* a free-standing (011) film of 7 cation layers cut from non-polar orthorhombic (Pbcn) HfO2, indexed on a 4.9 × 5.7 × 5.2 Å cell, bare: r2SCAN+rVV10 (remark: the same calculation in HSE06 missed its lab check; the k-mesh can miss a band edge) mean bulk-based ionization potential (IP) of the top and bottom surfaces 7.97 eV
* a free-standing (101) film of 6 cation layers cut from tetragonal (P42/nmc) HfO2, indexed on a 3.6 × 3.6 × 5.2 Å cell, bare, doped with 1 Zr for Hf per 45 Å² cell, dopants in the middle layers: r2SCAN+rVV10 (remark: not checked against measurements; the doped film is only metastable; the k-mesh can miss a band edge) average ionization potential of the two surfaces 7.16 eV, electron affinity averaged over both surfaces 2.52 eV, calculated band gap (counting any surface states) 4.64 eV
* T-phase (P42/nmc) ZrO2 (100) film with 8 layers of metal ions and vacuum on both sides, top and bottom surfaces each with 1 O swapped for as many NH per 37 Å², Miller indices of the 3.6 × 3.6 × 5.2 Å cell: HSE06 on r2SCAN+rVV10 geometries (remark: this method missed its lab check; it may have no barrier to the lower form; sensitive to the arrangement of H; only metastable; the k-mesh can miss a band edge) mean bulk-based ionization potential (IP) of the top and bottom surfaces 7.17 eV
* isolated slab of 6 cation layers cleaved from bulk brookite TiO2 parallel to (001), HCl adsorbed on both surfaces at 2 per 50 Å² each, indexed to lattice parameters 9.2, 5.4 and 5.1 Å: one-shot HSE06 on r2SCAN+rVV10 orbitals and geometries (remark: this method missed its lab check; sensitive to the arrangement of H; the k-mesh can miss a band edge) mean bulk-based ionization potential (IP) of the top and bottom surfaces 8.86 eV